1. orthorhombic manganese orthogermanate [No. 74]: r2SCAN+U stiffness coefficient c44 58.2 GPa, stiffness coefficient c55 63.1 GPa, stiffness coefficient c66 55.7 GPa
2. trigonal Sr₂NiSn₆ [No. 164]: r2SCAN incompressibility 42 GPa
3. triclinic C₁₅H₁₂N₂O₆ [No. 2]: r2SCAN+SOC spin-orbit-induced spin splitting in the valence band 0.00 meV, VB spin-splitting coefficient α 0.00 eV Å, spin splitting ΔCB 0.00 meV, conduction-band spin-splitting constant α 0.00 eV Å
4. orthorhombic ScHfGe₂ [No. 38]: r2SCAN imaginary part of the interband dielectric function at 3 eV 15, imaginary part of the interband dielectric function at 5 eV 13
5. SrC8 [Fddd]: r2SCAN imaginary part of the interband dielectric function at 3 eV 0.92, imaginary part of the interband dielectric function at 5 eV 3.0
6. trigonal HfSnBr₆ [No. 163]: r2SCAN+rVV10 heat of formation -1.30 eV/atom
7. cubic Ba₂NiPaO₆ [No. 225]: r2SCAN+U Ni-site μ_spin magnitude (incl. SOC) 1.40 μB, total spin magnetic moment with spin-orbit coupling 1.05 μB per formula unit
8. tetragonal MoNi₁₂In₃ [No. 123]: r2SCAN net magnetization 0.066 T, spin polarisation at the Fermi level -52 %
9. tetragonal Ba₄Fe₃MoO₁₂ [No. 123]: r2SCAN+U valence-band hole effective mass within the ab plane 1.6 m0, hole effective mass along c 0.46 m0
10. Ta5Mo4 [P-3m1]: r2SCAN reflectance at 450 nm 53 %, reflectance at 550 nm 55 %, reflectance at 633 nm 56 %, reflectance at 650 nm 56 %
11. monoclinic Ca₃Sm₂UP₆ [No. 12]: HSE06 (remark: 4f levels left out) calculated minimum vertical gap between the valence and conduction bands 1.31 eV
12. cotunnite-type stannous chloride [No. 62], tin-119 Mössbauer spectra: r2SCAN+rVV10 isomer shift (IS) at the Sn site relative to CaSnO₃ or SnO₂ 4.12 mm/s, electric quadrupole splitting at the tin nucleus 0.72 mm/s, electric field gradient (EFG) Vzz at tin nuclei -8.10 ×10²¹ V/m², Sn quadrupolar asymmetry parameter ηQ 0.67
13. olivine-type LiCdPO₄: r2SCAN electron effective mass 0.47 m0
14. hexagonal AuVSe₂ [No. 194]: r2SCAN in-plane electron effective mass m*ab 1.4 m0, electron m* (∥ c) 0.62 m0
15. orthorhombic BaCu₂Ge₂O₇ [No. 62]: r2SCAN energy above hull (E_hull) 1 meV atom⁻¹, cohesive energy 4.89 eV/atom, theoretical density 5.20 g/cm^3
16. monoclinic SrIrF₆ [No. 12], iridium-193 Mössbauer spectra: r2SCAN δIS (Ir, rel. to Ir metal) -1.53 mm/s